Calculated properties

We ran r2SCAN ΔSCF on a W atom (bonded to 14 W at 2.69 to 3.18 Å; 4.4 Å into the electrode from the electrode's outer plane) in a stack of metal-insulator-metal stack (monoclinic HfO$_2$(010), W(110) electrodes, O excess of 5.6 atoms/nm²) (remark: atoms' shifts narrowly missed their lab check; one small model of the interface) and found that its core-level W 4f7/2 binding energy (from the Fermi level, calibrated to one measured line) is 31.09 eV and its core-level W 4f binding-energy shift (relative to the mean line inside the electrode) is 0.00 eV.